{"formula": "neodymium niobate", "sg": "C2/c", "xc": "r²SCAN", "absolute ratio of negative- to positive-Grüneisen mode contributions to thermal expansion at room temperature, calculated with r²SCAN [%]": 2, "minimum principal CTE α_min at room temperature (r2SCAN) [×10⁻⁶ K⁻¹]": -54.7, "largest principal value of the r²SCAN thermal expansion tensor at room temperature [×10⁻⁶ K⁻¹]": 82.7, "axial CTE anisotropy Δα (max − min) at room temperature, r2SCAN [×10⁻⁶ K⁻¹]": 137.4, "coefficient of linear thermal expansion α along the lowest-expansion axis (300 K, r²SCAN) [×10⁻⁶ K⁻¹]": -54.7}
{"formula": "lanthanum aluminum oxide La3AlO6", "sg": "Cmc21", "xc": "r²SCAN", "absolute ratio of negative- to positive-Grüneisen mode contributions to thermal expansion at room temperature, calculated with r²SCAN [%]": 0.00, "orientationally averaged coefficient of linear thermal expansion α_L at room temperature from fully quasiharmonic r²SCAN calculations [×10⁻⁶ K⁻¹]": 9.7}
{"formula": "2H-copper aluminum oxide", "xc": "r²SCAN", "absolute ratio of negative- to positive-Grüneisen mode contributions to thermal expansion at room temperature, calculated with r²SCAN [%]": 0.00, "orientationally averaged coefficient of linear thermal expansion α_L at room temperature from fully quasiharmonic r²SCAN calculations [×10⁻⁶ K⁻¹]": 6.6, "experimental value": "CuAlO2 (delafossite, R-3m): linear thermal expansion coefficient 11 10⁻⁶/K (along a)"}
{"formula": "magnesium nickel oxide MgNiO2", "sg": "R-3m", "xc": "r²SCAN", "absolute ratio of negative- to positive-Grüneisen mode contributions to thermal expansion at room temperature, calculated with r²SCAN [%]": 0.00, "orientationally averaged coefficient of linear thermal expansion α_L at room temperature from fully quasiharmonic r²SCAN calculations [×10⁻⁶ K⁻¹]": 10.4}
{"formula": "zinc tantalum oxide Zn4Ta2O9", "sg": "P-3c1", "xc": "r²SCAN", "absolute ratio of negative- to positive-Grüneisen mode contributions to thermal expansion at room temperature, calculated with r²SCAN [%]": 0.00, "orientationally averaged coefficient of linear thermal expansion α_L at room temperature from fully quasiharmonic r²SCAN calculations [×10⁻⁶ K⁻¹]": 10.4}
{"formula": "K3Na3Bi2", "sg": "P-3m1", "xc": "r2SCAN+rVV10", "absolute ratio of negative- to positive-Grüneisen mode contributions to thermal expansion at room temperature, calculated with r²SCAN [%]": 0.00, "adiabatic compression heating coefficient at room temperature calculated with r²SCAN including dispersion [K/GPa]": 24.5}
{"formula": "platinum hafnium oxide Pt2HfO6", "sg": "Pnnm", "xc": "r²SCAN", "absolute ratio of negative- to positive-Grüneisen mode contributions to thermal expansion at room temperature, calculated with r²SCAN [%]": 22}
{"formula": "magnesium iridium oxide MgIr2O4", "sg": "Fd-3m", "xc": "r²SCAN", "absolute ratio of negative- to positive-Grüneisen mode contributions to thermal expansion at room temperature, calculated with r²SCAN [%]": 8, "orientationally averaged coefficient of linear thermal expansion α_L at room temperature from fully quasiharmonic r²SCAN calculations [×10⁻⁶ K⁻¹]": 4.3}
{"formula": "Cs2NaErF6 double perovskite", "xc": "r²SCAN", "absolute ratio of negative- to positive-Grüneisen mode contributions to thermal expansion at room temperature, calculated with r²SCAN [%]": 0.00, "isochoric thermal pressure coefficient with all vibrational modes fully excited (r2SCAN) [MPa/K]": 3.52}
{"formula": "γ-Y2Si2O7", "sg": "P21/c", "xc": "r²SCAN", "absolute ratio of negative- to positive-Grüneisen mode contributions to thermal expansion at room temperature, calculated with r²SCAN [%]": 52, "orientationally averaged coefficient of linear thermal expansion α_L at room temperature from fully quasiharmonic r²SCAN calculations [×10⁻⁶ K⁻¹]": 1.6, "experimental value": "linear thermal expansion coefficient 3.9 10⁻⁶/K (γ, ceramic, 300 to 1527 K)"}
{"formula": "platinum hafnium oxide PtHfO4", "sg": "P2/c", "xc": "r²SCAN", "absolute ratio of negative- to positive-Grüneisen mode contributions to thermal expansion at room temperature, calculated with r²SCAN [%]": 2, "orientationally averaged coefficient of linear thermal expansion α_L at room temperature from fully quasiharmonic r²SCAN calculations [×10⁻⁶ K⁻¹]": 3.3}
{"formula": "pyrite iridium oxide", "xc": "r²SCAN", "absolute ratio of negative- to positive-Grüneisen mode contributions to thermal expansion at room temperature, calculated with r²SCAN [%]": 0.00, "orientationally averaged coefficient of linear thermal expansion α_L at room temperature from fully quasiharmonic r²SCAN calculations [×10⁻⁶ K⁻¹]": 3.9, "thermal expansion mismatch Δα (r2SCAN mean α_L over 300–1000 K vs. 11 × 10⁻⁶/K) [×10⁻⁶ K⁻¹]": 5.9, "experimental value": "IrO2 (P42/mnm): linear thermal expansion coefficient 3.8 10⁻⁶/K (in the basal plane, 300 K)"}